Computed values

With PBEsol ΔSCF on r2SCAN+rVV10 geometries, we obtain for a C atom (bonded to H and 2 C, and to Ti of the surface; one of 4 alike) of intact adsorbed HfCp(NMe2)3 on clean (001)-oriented C54 TiSi2 surface (coverage = 0.64/nm2) (remark: not checked against measurements; the thin slab distorts; the surface is metastable, as it has a lower form; partly dissociated, with a bond stretched by over 18%; at best metastable, as a reacted form is lower) a core-level C 1s binding-energy shift (relative to C bonded to H, 2 C and Hf in gaseous HfCp(NMe2)3, after adding the adsorbate-free surface's work function) of -1.53 eV.

With HSE06-D3(BJ)//r2SCAN+rVV10 with a ωB97M-V cluster correction, we obtain for the reaction N-H* + SiH2(NEt2)2 → N-SiH2(NEt2)* + HNEt2 (first ligand exchange) on Si(100)-(2×1), with one NH2 and one H on each dimer, and every NH2 on the same side of the row (1.18 nm² cell) (remark: r2SCAN+rVV10 missed its lab check on barriers; a higher saddle may lie on the way; crowded by its periodic images) an activation barrier (from the adsorbed state) of 1.11 eV, a transition-state energy (relative to the separated reactants) of 0.36 eV and an overall barrier (largest rise from any state to a later one, desorption included) of 1.11 eV.